First-principles data

HSE06-D3(BJ)//r²SCAN+rVV10 predicts that a neutral N atom on Si's site in H-terminated Si(001)-(2×1) under +1.5% biaxial strain (periodic surface cell, 2.44 nm²) (remark: r2SCAN+rVV10 missed its lab check; includes a rearrangement of the surface; the dopant has lost some of that site's bonds) has a segregation energy from the ninth to the second atomic layer, negative if favourable of -1.05 eV.